| Compound | Symmetry | System | Method | Remark | Solution energy E_sol at solute saturation [eV] | Solute misfit volume [Å³ per solute atom] |
|---|---|---|---|---|---|---|
| Zr2InN | P63/mmc | dilute Ga solute | r²SCAN | it replaces In | 0.46 | -4.6 |
| hafnium telluride HfTe5 | Cmcm, no. 63 | single zirconium impurity atom | r²SCAN+rVV10 | it replaces Hf | 0.01 | 0.8 |